Calculated properties

HSE06+D3(BJ) run on C12H12N2Te2 (space group No. 2), external pressure of 4 GPa finished: calculated energy band gap = 1.83 eV
TM run on Cs3SF (space group Pm-3m), on the lattice of Rb3SF finished: median of the energy distribution of optical transitions = 7.045 eV
hybrid DFT (HSE06) run on La3Ni2C6 (space group No. 139) finished: calculated energy band gap = 0.00 eV
DFT-PBEsol run on Pb2SnS3 (space group No. 71) finished: ΔHf = -0.53 eV/atom
optB88-vdW run on VNbO5 (space group No. 129), [100] axis strained uniaxially by +0.75% (remark: doubtful) finished: electron effective mass = 1.48 m₀
PBEsol+DMFT run on L12 PtNi3, under +2.4% shear between [110] and [001] finished: largest paramagnetic-state d-shell local moment at long times = 0.328 μ_B, largest instantaneous d-shell moment m_inst = 1.057 μ_B, effective mass enhancement = 2.012
optPBE-vdW run on ScGe2BiS5 (space group No. 160) finished: calculated energy band gap = 0.19 eV
HSE06+D3(BJ) run on ordered WS1.5Se0.5 (space group No. 160), biaxial ε∥ = -2.4%, (0001) plane finished: calculated direct gap Eg,dir = 2.560 eV
B3LYP run on Cs2InBiBr6 (space group No. 225), (001) biaxial strain, ε∥ = +2%, ε⊥ = 0 finished: calculated direct gap Eg,dir = 2.080 eV
DFT (r2SCAN) run on Ti3AuIn2 (space group No. 123) finished: elastic modulus C33 = 171.8 GPa, elastic modulus C44 = 87.55 GPa, Poisson's ratio from the Hill-averaged bulk and shear moduli = 0.286, longitudinal sound speed in the polycrystalline material = 4.782 km/s, transverse wave speed cT in a polycrystalline solid = 2.616 km/s, θD^el = 329.9 K
DFT (r2SCAN) run on A15 Mo3Ge finished: mean atomic volume = 15.1 Å³ per atom
DFT-PBEsol run on Zn4SiGe3O12 (space group No. 8) finished: calculated direct gap Eg,dir = 2.577 eV
DFT-PBEsol run on Ag2FeSiS4 (space group Pc), spins 90° spiral finished: magnetic moment = 0.00 μB/atom
BLYP run on Ca3AsBrCl2 (space group No. 123), using the Ca3PBrCl2 cell parameters finished: elastic modulus C33 = 92.75 GPa, elastic modulus C44 = 19.01 GPa, Poisson's ratio from the Hill-averaged bulk and shear moduli = 0.240, longitudinal sound speed in the polycrystalline material = 5.003 km/s, transverse wave speed cT in a polycrystalline solid = 2.926 km/s, θD^el = 315.0 K
BLYP run on PdNi2B (space group No. 63), biaxial ε∥ = -1%, (001) plane finished: calculated energy band gap = 0.00 eV
DFT (LDA) run on Sc2GaAlN4 (space group No. 82), [110] axis strained uniaxially by +3% finished: calculated energy band gap = 2.67 eV